1. gamma-Ge3N4: r2SCAN (remark: doubtful: it includes the strain energy of another functional's geometry) total-energy difference E − E_P63/m 99.92 meV per atom
2. willemite-II N4Si3: r2SCAN (remark: doubtful: it includes the strain energy of another functional's geometry) total-energy difference E − E_P63/m 97.57 meV per atom
3. spinel N4Sn3 in Fd-3m, No. 227: vdW-DF2 (remark: doubtful: it includes the strain energy of another functional's geometry) total-energy difference E − E_P63/m -52.29 meV per atom
4. As4Sn3 in I-43d, No. 220: PBE total-energy difference E − E_P63/m -36.95 meV per atom